First-principles data

G0W0@ωB97X-D3(BJ)//ωB97X-D3(BJ) run on gaseous GeMe3(Me-amd), name: (N,N'-dimethylacetamidinato)trimethylgermane (remark: not checked against measurements) finished: vertical ionization energy from occupied level 17 (counted from the HOMO, degenerate levels as one) = 21.1 eV, vertical ionization energy from occupied level 18 (counted from the HOMO, degenerate levels as one) = 21.7 eV, vertical ionization energy from occupied level 19 (counted from the HOMO, degenerate levels as one) = 22.7 eV, vertical ionization energy from occupied level 20 (counted from the HOMO, degenerate levels as one) = 23.5 eV, vertical ionization energy from occupied level 21 (counted from the HOMO, degenerate levels as one) = 26.5 eV, vertical ionization energy from occupied level 22 (counted from the HOMO, degenerate levels as one) = 28.7 eV
G0W0@ωB97X-D3(BJ)//ωB97X-D3(BJ) run on gaseous 1,3-C4F6, name: hexafluoro-1,3-butadiene (remark: not checked against measurements) finished: vertical ionization energy from occupied level 17 (counted from the HOMO, degenerate levels as one) = 39.0 eV, vertical ionization energy from occupied level 18 (counted from the HOMO, degenerate levels as one) = 40.8 eV